Simulation summary

r²SCAN with HSE06 band edges gives interstitial Au in YAG (Y3Al5O12) (space group Ia-3d) (remark: a lower state may be missing; spin-orbit coupling matters here, and is left out; less sure for a partly filled d or f shell; the host's gap may be too narrow) a (−/+) transition level above the valence band of 4.47 eV and a (−/+) transition level below the conduction band of 1.79 eV.

r2SCAN meta-GGA gives crystalline ZnSe (F-43m) containing 6.25 Na_Zn impurities per hundred Zn sites (1.4×10²¹ cm⁻³) (periodic array of neutral dopants, at the undoped r2SCAN lattice, no spin-orbit coupling) (remark: not checked against measurements) an rms hole–impurity matrix element times supercell volume at momentum transfer 0.78 Å⁻¹, 0.21 eV from the band edge of 52 eV Å³.

HSE06-D3(BJ)//r²SCAN+rVV10 with a ωB97M-V cluster correction gives the reaction O-H* + O-Sn(OMe)3* → (O)2Sn(OMe)2* + MeOH (later ligand exchange; following O-H* + Sn(OMe)4 → O-Sn(OMe)3* + MeOH; the grafted Sn is bonded to one O and one OH of the surface) on amorphous SiO2 with 4.1 OH per nm² (1.45 nm² cell) (remark: not checked against measurements; one patch of a glass that a learned potential made) a ΔE_rxn (to separated products) of 0.74 eV, a reaction energy to the adsorbed products, before desorption of -0.08 eV and a desorption energy of the gaseous byproduct of 0.82 eV.

HSE06 on r²SCAN geometries gives crystalline AlP (F-43m) containing 6.25 Mg_Al impurities per hundred Al sites (1.5×10²¹ cm⁻³) (periodic array of neutral dopants, at the undoped r2SCAN lattice, no spin-orbit coupling) (remark: not checked against measurements) a VBM shift upon doping, with host-core alignment of 0.130 eV, a fraction of spectral weight preserved at the valence band edge of 91 %, a Mg character of the VBM of 1.2 %, a CBM energy of the doped crystal relative to the pristine CBM, after alignment at the host cores of 0.075 eV, a spectral weight retained by the conduction band edge of 99 % and a magnesium character of the conduction band edge of 1.1 %.